GGA-PBE predicts that a (100)-oriented PtPdSi<sub>2</sub> surface (No. 31) (7.1-Å-thick slab) (remark: doubtful: it includes the strain energy of another functional's geometry) has a specific surface energy of 1.56 J m⁻². GGA-PBE predicts that a (110)-oriented alpha-W surface (9.0-Å-thick slab) (remark: doubtful: it includes the strain energy of another functional's geometry) has a specific surface energy of 3.30 J m⁻². Measurements on W (bcc, Im-3m) find a mean surface energy of 2.8 J/m². PET-OMAD-S (machine-learned potential) gives a (11-20)-oriented ordered In<sub>0.25</sub>Ga<sub>0.5</sub>Al<sub>0.25</sub>As surface (No. 160) (4.1-Å-thick slab) a specific surface energy of 0.54 J m⁻². LDA predicts that the (10-10) surface of InBi (P63/mmc) (3.6 Å film) (remark: doubtful: it includes the strain energy of another functional's geometry) has a specific surface energy of 0.45 J m⁻². GGA-PBEsol predicts that a (001)-oriented B1 CdO surface (14.1-Å-thick slab) has a specific surface energy of 0.68 J m⁻². In the lab, CdO (Fm-3m) shows a mean surface energy of 0.5 J/m² (rough surface enthalpy from heat of dissolution of powder, heat of solution calorimetry). vdW-DF-C09 gives a (010)-oriented WRuO<sub>4</sub> surface (No. 65) (3.4-Å-thick slab) (remark: doubtful: it includes the strain energy of another functional's geometry) a specific surface energy of 1.20 J m⁻². GGA-PBE gives a (11-20)-oriented GeSiCSn surface (No. 156) (7.4-Å-thick slab) (remark: doubtful: it includes the strain energy of another functional's geometry) a specific surface energy of 0.78 J m⁻². GGA-PBE predicts that a (010)-oriented TiSi2-type TiGe<sub>2</sub> surface (13.0-Å-thick slab) has a specific surface energy of 1.27 J m⁻². GGA-PBE predicts that a (001)-oriented B20 MnSi surface (9.0-Å-thick slab) has a specific surface energy of 2.05 J m⁻². GGA-PBEsol predicts that AlAuLi$_{2}$As$_{2}$(11-20) (R3m) (4.3 Å thin film) has a specific surface energy of 0.39 J m⁻². vdW-DF2 predicts that a (11-20)-oriented B<sub>2</sub>NP surface (No. 160) (8.7-Å-thick slab) (remark: doubtful: it includes the strain energy of another functional's geometry) has a specific surface energy of 0.30 J m⁻². GGA-PBEsol gives a (11-20)-oriented Y<sub>2</sub>Sc<sub>2</sub>Si<sub>3</sub> surface (No. 187) (11.8-Å-thick slab) a specific surface energy of 1.12 J m⁻². r²SCAN gives a (100)-oriented LaCo<sub>2</sub>Ge<sub>2</sub> surface (No. 139) (8.0-Å-thick slab) a specific surface energy of 1.44 J m⁻². GGA-PBE gives a (100)-oriented SrLaGaO<sub>4</sub> surface (No. 107) (3.8-Å-thick slab) (remark: doubtful: it includes the strain energy of another functional's geometry) a specific surface energy of 0.88 J m⁻². MACE-MPA-0 (machine-learned potential) predicts that a (001)-oriented rutile HfO<sub>2</sub> surface (4.8-Å-thick slab) has a specific surface energy of 2.24 J m⁻². PET-OMAD-S (machine-learned potential) gives a (110)-oriented Ta<sub>2</sub>W<sub>2</sub>Mo<sub>3</sub> surface (No. 12) (8.7-Å-thick slab) a specific surface energy of 3.38 J m⁻².